According to HSE06 on r2SCAN geometries, a metal with a share of the trapped electrons at interstitial H (charge -1; with two electrons trapped on metals) in low-density non-crystalline InGaZnO₄ (mass density 4.75 g/cm³) (remark: such values missed their lab check; a learned potential made the glass; most sites may ionize in a larger cell; some sites include a lasting rearrangement of the glass; most sites are probably less stable than at charge +1) has a size of the quadrupole coupling C_Q of ⁶⁷Zn (mean over 7 sites where that is Zn) of 29.2 MHz, a size of the quadrupole coupling C_Q of ⁶⁷Zn (lowest of 7 sites where that is Zn) of 17.4 MHz, a size of the quadrupole coupling C_Q of ⁶⁷Zn (highest of 7 sites where that is Zn) of 43.1 MHz and a scatter (1σ) of the size of the quadrupole coupling C_Q of ⁶⁷Zn (over 7 sites where that is Zn) of 9.9 MHz.